DFT results

crystal  space group  functional  remark  result
Cu2Ga3  P-3m1  PET-OMAD-S (machine-learned potential)  -  shear modulus (Hill average) 10.74 GPa; Young's modulus (Hill average) 30.89 GPa; elastic constant C11 103.6 GPa; elastic constant C12 78.81 GPa; elastic constant C13 62.61 GPa; elastic constant C33 139.9 GPa
Cu2InSnSb2  R3m  PET-OMat-S (machine-learned potential)  doubtful: it relaxed to a cell whose proportions differ from the given one's by over 8%  lowest optical phonon at the zone centre (negative if imaginary) 54.70 cm⁻¹